First-principles data

## orthorhombic Ir2MgPr2 (space group Immm, orthorhombic), (001) face
r2SCAN results
surface energy per unit area: 1.1 J/m^2